{"compound": "cubic indium", "space_group": "Fm-3m, #225", "method": "revPBE", "electronic density of states near the Fermi level (within about 0.2 eV) [states/eV per atom]": 0.479, "mean Fermi velocity ⟨v_F⟩ [10⁵ m/s]": 13.87}